monoclinic Hf₂N₂Po (C2/c, No. 15) was studied in hybrid DFT (HSE06), where its theoretical minimum direct energy gap equals 1.55 eV and its theoretical band-gap energy (incl. SOC) equals 1.08 eV. Within hybrid DFT (HSE06), LaYSe3 (Pnma) is found to have a theoretical minimum direct energy gap of 2.34 eV and a theoretical band-gap energy (incl. SOC) of 1.93 eV. trigonal Br₆SnV₂ (P3̄1c, No. 163) was studied in hybrid DFT (HSE06), where its theoretical minimum direct energy gap equals 3.23 eV. orthorhombic As₄Be₃Ga₄Te₄Zn (P222₁, No. 17) was studied in r2SCAN+rVV10, where its theoretical minimum direct energy gap equals 1.68 eV. tetragonal CdCu₂Se₄Si (P4̄2m, No. 111) was studied in hybrid DFT (HSE06), where its theoretical minimum direct energy gap equals 1.46 eV. Within hybrid DFT (HSE06), CaPtSiO5 (P212121) is found to have a theoretical minimum direct energy gap of 2.77 eV. hexagonal B₂F₁₂Hg₃ (P6₃, No. 173) was studied in HSE06+D3, where its theoretical minimum direct energy gap equals 4.09 eV, its theoretical band-gap energy (incl. SOC) equals 3.63 eV, its volumetric mass density equals 6.09 g/cm3 and its ΔE vs. competing phases equals 6 meV atom⁻¹. TaSbO5 (P21/c) was studied in hybrid DFT (HSE06), where its theoretical minimum direct energy gap equals 2.68 eV, its theoretical band-gap energy (incl. SOC) equals 2.69 eV, its volumetric mass density equals 7.72 g/cm3 and its ΔE vs. competing phases equals 15 meV atom⁻¹. monoclinic CdNaO₁₂P₃Tl₂ (C2/c, No. 15) was studied in hybrid DFT (HSE06), where its theoretical minimum direct energy gap equals 3.41 eV and its theoretical band-gap energy (incl. SOC) equals 3.34 eV. trigonal Ba₄O₅Rb₂ (P3̄m1, No. 164) was studied in hybrid DFT (HSE06), where its theoretical minimum direct energy gap equals 2.61 eV and its theoretical band-gap energy (incl. SOC) equals 2.10 eV. Within hybrid DFT (HSE06), CaTa2O4 (P-6m2) is found to have a theoretical minimum direct energy gap of 2.59 eV and a theoretical band-gap energy (incl. SOC) of 1.96 eV. Within hybrid DFT (HSE06), orthorhombic ClSSc (Pmmn, No. 59) is found to have a theoretical minimum direct energy gap of 3.10 eV. triclinic KMo₂O₄ (P1̄, No. 2) was studied in hybrid DFT (HSE06), where its theoretical minimum direct energy gap equals 0.75 eV. ZrAuIn (F-43m) was studied in DFT-LDA, where its theoretical minimum direct energy gap equals 0.54 eV. hexagonal N₃SbSi₃ (P6₃mc, No. 186) was studied in hybrid DFT (HSE06), where its theoretical minimum direct energy gap equals 2.68 eV, its theoretical band-gap energy (incl. SOC) equals 2.38 eV, its volumetric mass density equals 3.94 g/cm3 and its ΔE vs. competing phases equals 365 meV atom⁻¹. monoclinic B₂MgO₅Sr (P2₁/c, No. 14) was studied in hybrid DFT (HSE06), where its theoretical minimum direct energy gap equals 7.22 eV. monoclinic Na₃NbO₄ (C2/m, No. 12) was studied in hybrid DFT (HSE06), where its theoretical minimum direct energy gap equals 5.65 eV. Within HSE06+D3, monoclinic F₄Hg₂O₃S (P2₁/c, No. 14) is found to have a theoretical minimum direct energy gap of 3.19 eV, a theoretical band-gap energy (incl. SOC) of 3.13 eV, a volumetric mass density of 6.66 g/cm3 and a ΔE vs. competing phases of 20 meV atom⁻¹. Zn3Al4O9 (R3m) was studied in hybrid DFT (HSE06), where its theoretical minimum direct energy gap equals 4.00 eV, its volumetric mass density equals 4.66 g/cm3 and its ΔE vs. competing phases equals 157 meV atom⁻¹. orthorhombic CsNbO₆Te (Ima2, No. 46) was studied in hybrid DFT (HSE06), where its theoretical minimum direct energy gap equals 4.48 eV, its volumetric mass density equals 5.43 g/cm3 and its ΔE vs. competing phases equals -85 meV atom⁻¹. Within hybrid DFT (HSE06), tetragonal AlCuP₄ (P4₁, No. 76) is found to have a theoretical minimum direct energy gap of 1.80 eV. Within HSEsol, tetragonal ordered Mg₀.₂₅Cd₀.₇₅Te (I4̄2m, No. 121) is found to have a theoretical minimum direct energy gap of 1.94 eV, a theoretical band-gap energy (incl. SOC) of 1.64 eV, a volumetric mass density of 5.35 g/cm3 and a ΔE vs. competing phases of 2 meV atom⁻¹. Within hybrid DFT (HSE06), triclinic Al₆Cu₃Li₃S₁₃SeZn₂ (P1, No. 1) is found to have a theoretical minimum direct energy gap of 3.34 eV, a theoretical band-gap energy (incl. SOC) of 3.27 eV, a volumetric mass density of 3.05 g/cm3 and a ΔE vs. competing phases of 10 meV atom⁻¹. Within hybrid DFT (HSE06), triclinic Ge₂S₁₆Se₁₃W₈ (P1̄, No. 2) is found to have a theoretical minimum direct energy gap of 0.89 eV.